Calculated properties

Formula	Space group	System	Theory	Result
pyrochlore Y2Ti2O7	Fd-3m, no. 227	-	a learned potential, on slabs that it relaxed and DFT didn't	weighted surface energy ⟨γ⟩ from the Wulff construction (slabs optimised with an ML potential, not with DFT) 1.47 J/m^2; area fraction of the dominant facet family in the Wulff shape (MLIP-relaxed slabs, no DFT relaxation) 99 %; equilibrium morphology flatness from MLFF-optimised slabs without DFT re-optimisation 1; elongation of the Wulff polyhedron based on surface slabs relaxed by a machine-learned force field instead of DFT 1; Wulff shape sphericity (MLIP-relaxed slabs, no DFT relaxation) 0.93
CaSc3SiAs	P4/nmm, no. 129	-	a learned potential, on slabs that it relaxed and DFT didn't	weighted surface energy ⟨γ⟩ from the Wulff construction (slabs optimised with an ML potential, not with DFT) 0.97 J/m^2; area fraction of the dominant facet family in the Wulff shape (MLIP-relaxed slabs, no DFT relaxation) 43 %; equilibrium morphology flatness from MLFF-optimised slabs without DFT re-optimisation 1.81; elongation of the Wulff polyhedron based on surface slabs relaxed by a machine-learned force field instead of DFT 1; Wulff shape sphericity (MLIP-relaxed slabs, no DFT relaxation) 0.87
Ti4Ga2C3	P-3m1, no. 164	-	a learned potential, on slabs that it relaxed and DFT didn't	weighted surface energy ⟨γ⟩ from the Wulff construction (slabs optimised with an ML potential, not with DFT) 1.56 J/m^2; area fraction of the dominant facet family in the Wulff shape (MLIP-relaxed slabs, no DFT relaxation) 54 %; equilibrium morphology flatness from MLFF-optimised slabs without DFT re-optimisation 1.69; elongation of the Wulff polyhedron based on surface slabs relaxed by a machine-learned force field instead of DFT 1; Wulff shape sphericity (MLIP-relaxed slabs, no DFT relaxation) 0.82
GaSn2Bi	I-42d, no. 122	face: (0 0 1)	a learned potential, on slabs that it relaxed and DFT didn't	weighted surface energy ⟨γ⟩ from the Wulff construction (slabs optimised with an ML potential, not with DFT) 0.59 J/m^2; area fraction of the dominant facet family in the Wulff shape (MLIP-relaxed slabs, no DFT relaxation) 57 %; equilibrium morphology flatness from MLFF-optimised slabs without DFT re-optimisation 1; elongation of the Wulff polyhedron based on surface slabs relaxed by a machine-learned force field instead of DFT 1.01; Wulff shape sphericity (MLIP-relaxed slabs, no DFT relaxation) 0.95; proportion of the equilibrium habit covered by {001} faces, based on MLP-relaxed slabs without DFT re-relaxation 9 %
CePd4Al8	I4/mmm, no. 139	face: (0 0 1)	a learned potential, on slabs that it relaxed and DFT didn't	weighted surface energy ⟨γ⟩ from the Wulff construction (slabs optimised with an ML potential, not with DFT) 1.71 J/m^2; area fraction of the dominant facet family in the Wulff shape (MLIP-relaxed slabs, no DFT relaxation) 23 %; equilibrium morphology flatness from MLFF-optimised slabs without DFT re-optimisation 1; elongation of the Wulff polyhedron based on surface slabs relaxed by a machine-learned force field instead of DFT 1; Wulff shape sphericity (MLIP-relaxed slabs, no DFT relaxation) 0.98; proportion of the equilibrium habit covered by {001} faces, based on MLP-relaxed slabs without DFT re-relaxation 1 %
KHf12B16Bi7	P3m1	-	a learned potential, on slabs that it relaxed and DFT didn't	weighted surface energy ⟨γ⟩ from the Wulff construction (slabs optimised with an ML potential, not with DFT) 0.51 J/m^2; area fraction of the dominant facet family in the Wulff shape (MLIP-relaxed slabs, no DFT relaxation) 79 %; equilibrium morphology flatness from MLFF-optimised slabs without DFT re-optimisation 7.95; elongation of the Wulff polyhedron based on surface slabs relaxed by a machine-learned force field instead of DFT 1; Wulff shape sphericity (MLIP-relaxed slabs, no DFT relaxation) 0.50
Er2Au	Pnma, no. 62	-	a learned potential, on slabs that it relaxed and DFT didn't	weighted surface energy ⟨γ⟩ from the Wulff construction (slabs optimised with an ML potential, not with DFT) 1.38 J/m^2; area fraction of the dominant facet family in the Wulff shape (MLIP-relaxed slabs, no DFT relaxation) 23 %; equilibrium morphology flatness from MLFF-optimised slabs without DFT re-optimisation 1.01; elongation of the Wulff polyhedron based on surface slabs relaxed by a machine-learned force field instead of DFT 1.01; Wulff shape sphericity (MLIP-relaxed slabs, no DFT relaxation) 0.97
Sr5Pt4Sb4Cl2	R-3m, no. 166	-	a learned potential, on slabs that it relaxed and DFT didn't	weighted surface energy ⟨γ⟩ from the Wulff construction (slabs optimised with an ML potential, not with DFT) 0.32 J/m^2; area fraction of the dominant facet family in the Wulff shape (MLIP-relaxed slabs, no DFT relaxation) 75 %; equilibrium morphology flatness from MLFF-optimised slabs without DFT re-optimisation 5.61; elongation of the Wulff polyhedron based on surface slabs relaxed by a machine-learned force field instead of DFT 1; Wulff shape sphericity (MLIP-relaxed slabs, no DFT relaxation) 0.58
KIr4Zn2As2	P4/mmm, no. 123	-	a learned potential, on slabs that it relaxed and DFT didn't	weighted surface energy ⟨γ⟩ from the Wulff construction (slabs optimised with an ML potential, not with DFT) 0.98 J/m^2; area fraction of the dominant facet family in the Wulff shape (MLIP-relaxed slabs, no DFT relaxation) 54 %; equilibrium morphology flatness from MLFF-optimised slabs without DFT re-optimisation 2.79; elongation of the Wulff polyhedron based on surface slabs relaxed by a machine-learned force field instead of DFT 1; Wulff shape sphericity (MLIP-relaxed slabs, no DFT relaxation) 0.78
eta-Zr3V3N	-	-	a learned potential, on slabs that it relaxed and DFT didn't	weighted surface energy ⟨γ⟩ from the Wulff construction (slabs optimised with an ML potential, not with DFT) 2.38 J/m^2; area fraction of the dominant facet family in the Wulff shape (MLIP-relaxed slabs, no DFT relaxation) 44 %; equilibrium morphology flatness from MLFF-optimised slabs without DFT re-optimisation 1; elongation of the Wulff polyhedron based on surface slabs relaxed by a machine-learned force field instead of DFT 1; Wulff shape sphericity (MLIP-relaxed slabs, no DFT relaxation) 0.96
orthorhombic Ba2SiO4	Pnma, no. 62	-	a learned potential, on slabs that it relaxed and DFT didn't	weighted surface energy ⟨γ⟩ from the Wulff construction (slabs optimised with an ML potential, not with DFT) 0.91 J/m^2; area fraction of the dominant facet family in the Wulff shape (MLIP-relaxed slabs, no DFT relaxation) 24 %; equilibrium morphology flatness from MLFF-optimised slabs without DFT re-optimisation 1.12; elongation of the Wulff polyhedron based on surface slabs relaxed by a machine-learned force field instead of DFT 1.01; Wulff shape sphericity (MLIP-relaxed slabs, no DFT relaxation) 0.95
B2O3	P-6, no. 174	-	a learned potential, on slabs that it relaxed and DFT didn't	weighted surface energy ⟨γ⟩ from the Wulff construction (slabs optimised with an ML potential, not with DFT) 0.63 J/m^2; area fraction of the dominant facet family in the Wulff shape (MLIP-relaxed slabs, no DFT relaxation) 73 %; equilibrium morphology flatness from MLFF-optimised slabs without DFT re-optimisation 1; elongation of the Wulff polyhedron based on surface slabs relaxed by a machine-learned force field instead of DFT 3.27; Wulff shape sphericity (MLIP-relaxed slabs, no DFT relaxation) 0.79
Cr2ZrTe4	P21/m, no. 11	-	a learned potential, on slabs that it relaxed and DFT didn't	weighted surface energy ⟨γ⟩ from the Wulff construction (slabs optimised with an ML potential, not with DFT) 0.63 J/m^2; area fraction of the dominant facet family in the Wulff shape (MLIP-relaxed slabs, no DFT relaxation) 34 %; equilibrium morphology flatness from MLFF-optimised slabs without DFT re-optimisation 1.32; elongation of the Wulff polyhedron based on surface slabs relaxed by a machine-learned force field instead of DFT 1.07; Wulff shape sphericity (MLIP-relaxed slabs, no DFT relaxation) 0.88
TlMo3Te3	P63/m, no. 176	-	a learned potential, on slabs that it relaxed and DFT didn't	weighted surface energy ⟨γ⟩ from the Wulff construction (slabs optimised with an ML potential, not with DFT) 0.38 J/m^2; area fraction of the dominant facet family in the Wulff shape (MLIP-relaxed slabs, no DFT relaxation) 83 %; equilibrium morphology flatness from MLFF-optimised slabs without DFT re-optimisation 1; elongation of the Wulff polyhedron based on surface slabs relaxed by a machine-learned force field instead of DFT 3.86; Wulff shape sphericity (MLIP-relaxed slabs, no DFT relaxation) 0.76
Fe5SiSb2	I4/mcm, no. 140	-	a learned potential, on slabs that it relaxed and DFT didn't	weighted surface energy ⟨γ⟩ from the Wulff construction (slabs optimised with an ML potential, not with DFT) 1.03 J/m^2; area fraction of the dominant facet family in the Wulff shape (MLIP-relaxed slabs, no DFT relaxation) 74 %; equilibrium morphology flatness from MLFF-optimised slabs without DFT re-optimisation 1.18; elongation of the Wulff polyhedron based on surface slabs relaxed by a machine-learned force field instead of DFT 1; Wulff shape sphericity (MLIP-relaxed slabs, no DFT relaxation) 0.94
PbS	R-3m, no. 166	-	a learned potential, on slabs that it relaxed and DFT didn't	weighted surface energy ⟨γ⟩ from the Wulff construction (slabs optimised with an ML potential, not with DFT) 0.42 J/m^2; area fraction of the dominant facet family in the Wulff shape (MLIP-relaxed slabs, no DFT relaxation) 27 %; equilibrium morphology flatness from MLFF-optimised slabs without DFT re-optimisation 1; elongation of the Wulff polyhedron based on surface slabs relaxed by a machine-learned force field instead of DFT 1.02; Wulff shape sphericity (MLIP-relaxed slabs, no DFT relaxation) 0.96